Computed values

r2SCAN run on an interstitial N2 molecule in amorphous InGaZnO4 (cooled at 270 K/ps), charge 0, as an N2 molecule, with N bonded to Zn at 2.41 Å, and N bonded to no metal (remark: a learned potential made the glass) finished: distance between the two bonded nitrogen atoms = 1.095 Å, harmonic wavenumber of the highest localised defect vibration (host immobilised) = 2375 cm⁻¹, average Bader charge of those N atoms = -0.04 e
transition-state theory on PBEsol with r2SCAN+rVV10's prefactor run on a single W adatom on W(110) with In in a quarter of its top layer (remark: not checked against measurements; the adatom is metastable, as it's lower once it enters or rearranges the surface; the added element's arrangement is assumed) finished: surface-diffusion hop rate per path, lowest-barrier direction, 25 °C = 6.5e-33 s⁻¹, surface-diffusion hop rate per path, lowest-barrier direction, 100 °C = 7.1e-24 s⁻¹, surface-diffusion hop rate per path, lowest-barrier direction, 250 °C = 1.4e-13 s⁻¹, surface-diffusion hop rate per path, lowest-barrier direction, 400 °C = 7.3e-08 s⁻¹
RPBE run on intergranular aluminum vacancy transport in CsCl-type IrAl along the Σ3 (111)[1-10] symmetrical tilt boundary (remark: not checked against measurements) finished: activation energy for migration along [1-10] = 0.82 eV, activation energy for migration along [11-2] = 0.82 eV, minimum migration barrier over directions, relative to the bulk value = -1.40 eV, migration barrier in the easiest direction minus the bulk's, plus the segregation energy = 0.21 eV
HSE06 + transition-state theory with r2SCAN prefactors run on interstitial H in amorphous Ga-Zn oxide (Ga:Zn = 1:5), 150-atom sample no. 2 (remark: a learned potential made the glass; the activation energy is too high, to judge by measurements) finished: activation energy of the defect's diffusivity at charge +1, 100 to 400 °C = 1.26 eV, base-10 logarithm of the diffusivity prefactor D0 in cm²/s in the +1 charge state, 100–400 °C = -1.3
HSE06 on r2SCAN geometries run on amorphous 1:3:2 indium-gallium-zinc oxide, Ga atom (bonded to 5 O; 3.48 Å from the defect) at an O vacancy holding two H (charge 0; as two H on metals; the missing O was bonded to 1 Ga and 3 Zn; nearest metals Ga at 1.8 Å, Zn at 2.0 Å, Zn at 2.2 Å, Zn at 2.2 Å and Ga at 3.0 Å) (remark: such values missed their lab check; a learned potential made the glass) finished: ⁷¹Ga quadrupole coupling constant (C_Q) = -21.2 MHz
HSE06 run on HfZrO4 (space group #7), Al_Hf–N_O complex, an ordered alloy, in its lowest form at each charge (remark: the pair may not be bound; the supercell may bias an open shell's anisotropy; its two charges lie on unlike sites or axes; it may have changed its form; not checked against measurements) finished: defect level E(+1/-2) − Ev, (001) biaxial strain of +2% = 2.477 eV
ωB97M-V/C-PCM//B3LYP-D4 run on the aqueous cleavage of the Si-H bond of Si(GeH3)2(OH)-H (a cluster model of SiGe) by OH⁻, 3 further explicit waters, etchant at 1 mol/L, associative path (remark: this method missed its lab check; the change with temperature is unreliable) finished: log10 of the reaction rate per bond in 1/s from the Eyring equation at 80 °C with 1 M etchant = 4.9
r2SCAN+rVV10 run on Co(CO)3(NO) adsorbed on the hydroxylated α-Al2O3 (0001) surface (15.3 bridging OH nm⁻²), coverage 0.73 per nm², intact (remark: not checked against measurements) finished: energy of adsorption, negative when adsorption is favorable = -0.51 eV
r2SCAN run on polar orthorhombic (Pca21) Hf0.5Zr0.5O2 with La on 3.12% of the cation sites, Ga on 3.12% of the cation sites and compensating vacancies on 1.56% of the O sites, stress-free, one quasi-random Hf15Zr15LaGaO63 cell, uniform polarization reversal with oxygen crossing the cation planes, through Pbcm (remark: not checked against measurements) finished: transition-state energy for polarization switching, relative to the initial polar state = 149.2 meV per formula unit, ΔE between final and initial polarization states, E_final − E_initial, with dopants kept on their original sites = 0.0 meV per formula unit, half the switched polarization along c = 68.4 μC/cm2
scalar-relativistic PBE0 run on pair of neutral O and Ge atoms in vacuum, lowest electronic state found, head-on collision, by centre-of-mass energy (remark: not checked against measurements) finished: minimum internuclear distance at a collision energy of 1 eV = 1.244 Å, minimum internuclear distance at a collision energy of 3 eV = 1.213 Å, minimum internuclear distance at a collision energy of 10 eV = 1.133 Å, minimum internuclear distance at a collision energy of 30 eV = 1.005 Å, minimum internuclear distance at a collision energy of 100 eV = 0.805 Å, minimum internuclear distance at a collision energy of 300 eV = 0.591 Å
rev-vdW-DF2//r2SCAN+rVV10 run on CH4 on clean monoclinic ZrO2(-111), coverage 0.75 per nm², intact finished: energy of adsorption, negative when adsorption is favorable = -0.22 eV
RPBE//r2SCAN+rVV10 run on Ru(0001) with an ordered (2×2) adlayer of hcp-site O at θ = 1/4, reaction SiMe3(NMe2) → SiMe3* + NMe2* (dissociative adsorption), 1.01 nm² cell (remark: not checked against measurements) finished: adsorption energy of the reactant before it reacts (negative values mean binding) = 0.19 eV, reaction energy with the separated reactants as the zero of energy, to the product = 0.63 eV, product energy referenced to the separated reactants, at the energetically preferred site found = 0.04 eV
ωB97M-V/SMD//B3LYP-D4 run on H3O⁺-mediated Si–O bond hydrolysis in Si(OSiH3)2(OCH3)–OSiH3 (SiO2 cluster model) in aqueous solution, 3 further explicit waters, etchant at 1 mol/L, associative path (remark: this method missed its lab check; probably too high, as the hydronium must stay beside the bond) finished: free energy of the pre-reaction complex with respect to the isolated reactants at 25 °C = 34.7 kJ mol⁻¹, ΔG_TS1 vs. isolated reactants (Si–O bond making plus 2 H transfers, T = 25 °C) = 88.7 kJ mol⁻¹, ΔG(INT1, adduct) at 25 °C relative to separated reactants = 85.2 kJ mol⁻¹, ΔG(separated reactants → adduct Int2) at 25 °C = 81.6 kJ mol⁻¹, ΔG‡(TS2) with respect to the separated reactants for Si–O bond scission at 25 °C = 82.8 kJ mol⁻¹, G_rel of the product complex (25 °C, reference: infinitely separated reactants) = 50.0 kJ mol⁻¹
ωB97M-V//r2SCAN+rVV10 run on hydrogen-passivated (2×1) reconstruction of the silicon (001) surface, outside the reaction site, reaction SiCl4(g) → SiCl3* + Cl* (dissociative adsorption; SiCl3 goes to the Ge atom and Cl to the Si atom) at the two atoms of one dimer (bare Si and bare Ge), 2.36 nm² cell (remark: r2SCAN+rVV10 missed its lab check on barriers) finished: surface reaction barrier from the adsorbed reactant, E_act = 0.41 eV, transition state energy with respect to the isolated reactants = -0.12 eV, barrier for the reverse reaction = 2.44 eV, energetic span of the reaction path (largest rise from any state to a later one) = 0.41 eV
r2SCAN+rVV10//rev-vdW-DF2 run on surface reaction Ti(NH2)I4_ads → Ti(NH)I4_ads + H_ads on TiN(100), N/Ti termination (remark: the same calculation in rev-vdW-DF2 missed its lab check) finished: activation energy from the adsorbed reactant = 1.24 eV
PBE0-D3(BJ) run on gas-phase reaction IrCp(CO)(NMe3) → IrCp(CO) + NMe3 (remark: not checked against measurements; a ground state's spin is unsure) finished: BDE at 298 K = 154.8 kJ mol⁻¹, ΔS of reaction at T = 298 K and p = 1 bar = 189 J/(mol K)